Computed values

Task: estimate the PBEsol result for Pd3PtAu2In6 [Immm].
Answer: mean bond length at the Au site for 8-fold coordination 2.880 Å